a 4-layer stack of GaS in AbbA BccB CbbC BaaB stacking, sites lettered from the bottom, anions in capitals by DFT (LDA) (remark: not checked against measurements) -> a (constrained to the monolayer lattice constant a_ML) 3.532 Å, Δφ (electrostatic potential in vacuum, above minus below) -46.1 mV, 2D sheet polarization normal to the plane (positive toward the top) -0.408 pC/m
bilayer of GaSe-type GaInS2 (S-In-Ga-S from the bottom) on HfSe2 sliding from AbC AccA to AbC BaaB stacking, site order bottom to top, uppercase = anion, coherently strained layers by r²SCAN+rVV10 (remark: not checked against measurements) -> lattice constant 3.728 Å, biaxial strain ε applied to the HfSe2 layer -0.54 %, biaxial strain of the GaSe-type GaInS2 (S-In-Ga-S from the bottom) layer 0.51 %, magnitude of the electrostatic potential step across a lone GaSe-type GaInS2 layer on this lattice 0.381 V, change in electrostatic potential difference across the slab (vacuum above minus vacuum below) -44.7 mV, switchable 2D polarization (half the absolute change in out-of-plane dipole moment per unit area) 0.198 pC/m
CuYP2S6 monolayer isostructural with monolayer CuInP2S6, relaxed from a polar start, dipole pointing up by DFT (r2SCAN) (remark: not checked against measurements; another form is lower than the polar one) -> lattice constant 6.235 Å, thickness d (outermost atomic plane to outermost atomic plane) 3.40 Å, 2D sheet polarization normal to the plane (positive toward the top) 4.7 pC/m, V(top vacuum) − V(bottom vacuum) 0.531 V
AgGaP2S6 monolayer isostructural with monolayer CuInP2S6, structure relaxed starting from a polar configuration by DFT (LDA) (remark: not checked against measurements; it has no polar well) -> lattice constant 5.947 Å, thickness d (outermost atomic plane to outermost atomic plane) 3.24 Å, V(top vacuum) − V(bottom vacuum) -0.001 V
a bilayer of ZrSSe (S-Zr-Se from the bottom) on SnS2 sliding from AbC AbC to AbC BcA stacking, sites lettered from the bottom, anions in capitals, strained to a common lattice by r²SCAN+rVV10 (remark: not checked against measurements) -> lattice constant 3.692 Å, biaxial strain ε applied to the SnS2 layer 1.02 %, biaxial strain, ZrSSe layer with S-Zr-Se ordering from the bottom -1.09 %, magnitude of the electrostatic potential drop across a lone ZrSSe layer on this lattice 0.051 V, change in electrostatic potential difference across the slab (vacuum above minus vacuum below) 15.4 mV, switchable 2D polarization (half the absolute change in out-of-plane dipole moment per unit area) 0.068 pC/m
van der Waals heterobilayer of MgCl2 on GaS, antiparallel, sliding AbbA BaC → AbbA CbA, site order bottom to top, uppercase = anion, coherently strained layers by r²SCAN+rVV10 (remark: not checked against measurements) -> lattice constant 3.588 Å, biaxial strain ε applied to the GaS layer 0.32 %, biaxial strain ε applied to the MgCl2 layer -0.69 %, change in electrostatic potential difference across the slab (vacuum above minus vacuum below) 17.0 mV, switchable 2D polarization (half the absolute change in out-of-plane dipole moment per unit area) 0.075 pC/m, interlayer binding energy (in AbbA BaC stacking) 12.80 meV/Å²
bilayer of BiTeI (Te-Bi-I from the bottom) sliding from AbC AbC to AbC BcA stacking, site order: bottom to top, uppercase = anion by r²SCAN+rVV10 -> a (constrained to the monolayer lattice constant a_ML) 4.352 Å
bilayer of GaSe-type Ga2SeTe (Te-Ga-Ga-Se from the bottom) on ZrSe2 sliding from AbC AbbA to AbC BccB stacking, site order bottom to top, uppercase = anion, coherently strained layers by rev-vdW-DF2 (remark: not checked against measurements) -> lattice constant 3.856 Å
a bilayer of MoSiGeN4 (N-Si-N-Mo-N-Ge-N from the bottom) on MoSiGeN4 (N-Ge-N-Mo-N-Si-N from the bottom) sliding from AbBcBbA BcCaCcB to AbBcBbA CaAbAaC stacking, sites lettered from the bottom, anions in capitals by r²SCAN+rVV10 (remark: not checked against measurements) -> a (constrained to the monolayer lattice constant a_ML) 2.942 Å, magnitude of the electrostatic potential drop across a lone MoSiGeN4 layer on this lattice 0.527 V, change in electrostatic potential difference across the slab (vacuum above minus vacuum below) -326.5 mV, switchable 2D polarization (half the absolute change in out-of-plane dipole moment per unit area) 1.446 pC/m, interlayer binding energy 26.61 meV Å⁻², sliding energy barrier 14.34 meV per unit cell
an α-In2Se3-type monolayer of Al2S2Se (S-Al-S-Al-Se from the bottom), relaxed from a polar start, fourfold metal below and sixfold above by DFT (LDA) (remark: not checked against measurements) -> lattice constant 3.592 Å, thickness d (outermost atomic plane to outermost atomic plane) 5.89 Å, z_X,mid − (z_M1 + z_M2)/2 0.353 Å, 2D sheet polarization normal to the plane (positive toward the top) -17.77 pC/m, V(top vacuum) − V(bottom vacuum) -2.007 V
ZrSe2-supported ZrSSe layer (Se-Zr-S bottom to top) under the AbC AcB → AbC BaC sliding transition, site order bottom to top, uppercase = anion, coherently strained layers by optB86b-vdW (remark: not checked against measurements) -> lattice constant 3.735 Å, change in electrostatic potential difference across the slab (vacuum above minus vacuum below) -183.3 mV, switchable 2D polarization (half the absolute change in out-of-plane dipole moment per unit area) 0.811 pC/m
bilayer of GaSe-type GaInSe2 (Se-Ga-In-Se from the bottom) on ZrSe2 sliding from AbC AccA to AbC BaaB stacking, site order bottom to top, uppercase = anion, coherently strained layers by optB86b-vdW (remark: not checked against measurements) -> lattice constant 3.826 Å, change in electrostatic potential difference across the slab (vacuum above minus vacuum below) -106.7 mV, switchable 2D polarization (half the absolute change in out-of-plane dipole moment per unit area) 0.472 pC/m
3-layer stack of α-In2Se3-type In2S3 (fourfold side down) in AbBcA BaAcB AbBcA stacking, site order: bottom to top, uppercase = anion by rev-vdW-DF2 (remark: not checked against measurements) -> a (constrained to the monolayer lattice constant a_ML) 3.891 Å
a 6-layer stack of WS2 in AbA BcB AbA BcB CaC AbA stacking, sites lettered from the bottom, anions in capitals by optB86b-vdW (remark: not checked against measurements) -> a (constrained to the monolayer lattice constant a_ML) 3.168 Å, Δφ (electrostatic potential in vacuum, above minus below) -172.6 mV, 2D sheet polarization normal to the plane (positive toward the top) -1.528 pC/m
a bilayer of GaSe-type GaInS2 (S-Ga-In-S from the bottom) on ZrS2 sliding from AbC AbbA to AbC BccB stacking, sites lettered from the bottom, anions in capitals, strained to a common lattice by rev-vdW-DF2 (remark: not checked against measurements) -> lattice constant 3.695 Å, change in electrostatic potential difference across the slab (vacuum above minus vacuum below) 2.8 mV, switchable 2D polarization (half the absolute change in out-of-plane dipole moment per unit area) 0.013 pC/m, peak interlayer shear stress (out of AbC AbbA stacking) 433 MPa
a bilayer of PtSSe (Se-Pt-S from the bottom) on GaS sliding from AbbA BaC to AbbA CbA stacking, sites lettered from the bottom, anions in capitals, strained to a common lattice by r²SCAN+rVV10 (remark: not checked against measurements) -> lattice constant 3.591 Å, biaxial strain ε applied to the GaS layer 0.40 %, biaxial strain, PtSSe layer with Se-Pt-S ordering from the bottom -0.44 %, magnitude of the electrostatic potential drop across a lone PtSSe layer on this lattice 0.737 V, change in electrostatic potential difference across the slab (vacuum above minus vacuum below) -57.9 mV, switchable 2D polarization (half the absolute change in out-of-plane dipole moment per unit area) 0.256 pC/m
antiparallel CdCl2-on-SnSe2 bilayer along the AbC AcB → AbC BaC sliding path, site order bottom to top, uppercase = anion, coherently strained layers by rev-vdW-DF2 (remark: not checked against measurements) -> lattice constant 3.836 Å, change in electrostatic potential difference across the slab (vacuum above minus vacuum below) -8.8 mV, switchable 2D polarization (half the absolute change in out-of-plane dipole moment per unit area) 0.039 pC/m
an antiparallel bilayer of GaSe-type InTe sliding from AbbA BaaB to AbbA CbbC stacking, sites lettered from the bottom, anions in capitals by optB86b-vdW (remark: not checked against measurements) -> a (constrained to the monolayer lattice constant a_ML) 4.310 Å
bilayer of MoSiGeN4 (N-Ge-N-Mo-N-Si-N from the bottom) on MoSi2N4 sliding from AbBcBbA BcCaCcB to AbBcBbA CaAbAaC stacking, site order bottom to top, uppercase = anion, coherently strained layers by r²SCAN+rVV10 (remark: not checked against measurements) -> lattice constant 2.915 Å, biaxial strain ε applied to the MoSi2N4 layer 0.85 %, biaxial strain of the MoSiGeN4 (N-Ge-N-Mo-N-Si-N from the bottom) layer -0.91 %, magnitude of the electrostatic potential drop across a lone MoSiGeN4 layer on this lattice 0.579 V, change in electrostatic potential difference across the slab (vacuum above minus vacuum below) -223.5 mV, switchable 2D polarization (half the absolute change in out-of-plane dipole moment per unit area) 0.989 pC/m
bilayer of α-In2Se3-type Al2Se3 (fourfold side down) sliding from AbBcA BaAcB to AbBcA CbBaC stacking, site order: bottom to top, uppercase = anion by DFT (LDA) (remark: not checked against measurements) -> a (constrained to the monolayer lattice constant a_ML) 3.711 Å
6-layer stack of BN in Ab Bc Ca Bc Ab Bc stacking, site order: bottom to top, uppercase = anion by optB86b-vdW (remark: not checked against measurements) -> a (constrained to the monolayer lattice constant a_ML) 2.510 Å, Δφ (electrostatic potential in vacuum, above minus below) 138.8 mV, 2D sheet polarization normal to the plane (positive toward the top) 1.229 pC/m
antiparallel MgCl2-on-ZrS2 bilayer along the AbC AcB → AbC BaC sliding path, site order bottom to top, uppercase = anion, coherently strained layers by optB86b-vdW (remark: not checked against measurements) -> lattice constant 3.644 Å, change in electrostatic potential difference across the slab (vacuum above minus vacuum below) -14.6 mV, switchable 2D polarization (half the absolute change in out-of-plane dipole moment per unit area) 0.065 pC/m, max. interlayer shear stress τ_max leaving AbC AcB stacking order 286 MPa